Simulation summary

At the HISS level, B on Si's site in β-Si3N4 (P63/m) (net spin 1 μB at charge 0 and 0 μB at charge -1) (remark: such barriers missed their lab check, and real ones can be far lower) shows a nonradiative hole capture barrier in the Marcus approximation, charge state -1 before capture of 0.01 eV.
According to harmonic transition-state theory on r2SCAN+rVV10//rev-vdW-DF2, dissociation of adsorbed CHOH into adsorbed COH and an adsorbed H atom on Si-terminated MnP-type RhSi(011) (axes b < a < c) (remark: the same calculation in rev-vdW-DF2 missed its lab check on barriers) has a log10 of the rate constant of the forward reaction in s⁻¹ at 200 °C of -0.9, a log10 of the rate constant of the forward reaction in s⁻¹ at 300 °C of 1.5, a log10 of the rate constant of the forward reaction in s⁻¹ at 400 °C of 3.3 and a log10 of the reverse reaction rate per site in s⁻¹ at unit coverages and 300 °C of 7.5.
According to RPBE-D3//r2SCAN+rVV10, PH3 precursor or reactant on a fluorinated monoclinic ZrO2(-111) surface with 18.0 fluorine atoms per nm² (adsorbed as the whole molecule, 0.75 per square nanometre) (remark: not checked against measurements; the surface is metastable, as it has a lower form; a bond of the surface opens) has an electronic adsorption energy ΔE_ads, exothermic negative of -0.44 eV.
According to transition-state theory on r2SCAN+rVV10, (2,4-dimethylpentadienyl)(ethylcyclopentadienyl)ruthenium adsorbed on a full inhibitor layer of bis(dimethylamino)dimethylsilane (bound by SiMe2(NMe2)2 → SiC6H17N2* + ½ H2; 1.9 per nm²) on Ru (0001), bare (1.57 nm² supercell, gas pressure 10 Pa) (remark: not checked against measurements; with estimated vibrations) has a common logarithm of the fraction of sites occupied by the intact molecule at equilibrium at 250 °C, disregarding reactions of -8.0.
According to RPBE//rev-vdW-DF2, adsorbed AlHCl2 on Rh(111) (remark: the same calculation in rev-vdW-DF2 missed its lab check) has an adsorbate binding energy (negative = attractive) of -1.94 eV and a formation energy, ΔE_form, using solid Al, HCl gas and H2 gas as references of -3.56 eV.
According to HSE06 on r2SCAN geometries, a Ga atom (neighbours O at 1.83, 1.87, 1.89 and 1.91 Å; nearest metal Ga at 3.08 Å; 4.4 Å from the defect) at an O vacancy holding one H (charge 0; as H on metal; the missing O was bonded to 1 Ga and 3 Zn; nearest metals Zn at 1.7 Å, Zn at 2.0 Å, Ga at 2.2 Å, Zn at 2.7 Å and Ga at 3.3 Å) in amorphous Ga-Zn oxide (Ga:Zn = 1:1) (remark: not checked against measurements; a learned potential made the glass; this method's Ga and In couplings were 30 to 70% too small in two measured radicals; the isotropic part lacks core polarization; this form is never the stable one in HSE06) has a ⁶⁹Ga isotropic HFC constant of 26.5 MHz, a principal hyperfine parameter Aii(⁶⁹Ga), smallest by absolute value of 25.6 MHz, an intermediate-magnitude ⁶⁹Ga A-tensor principal component of 25.9 MHz and a ⁶⁹Ga HFC tensor principal value of greatest magnitude of 27.9 MHz.
According to PBEsol, wurtzite AlN alloyed with Dy at 33.3% of the cation sites (zero stress, single Al32Dy16N48 SQS, lowest-energy unconstrained switching path found, 48 f.u. reversed) (remark: not checked against measurements) has a ferroelectric switching barrier of 34.0 meV per formula unit.
At the PBEsol ΔSCF on r2SCAN+rVV10 geometries level, a Si atom (in C6H16NSi; bonded to N and 2 C, and to O of the surface) of the adsorbed product of the step O-H* + SiMe3(NEt2) → O-SiMe2(NEt2)* + CH4 on amorphous SiO2 with a surface OH density of 4.1 nm⁻² (θ = 0.69 nm⁻²) (remark: its lab check passed, but had no case like this; one small patch, and a learned potential made the glass; the surface is metastable, as it has a lower form; the product may have lower forms) shows an EB(Si 2p3/2) (adsorbate-free surface E_vac = 0, calibrated to one experimental line) of 106.86 eV and a Si 2p3/2 core-level shift with respect to the substrate line of -1.73 eV.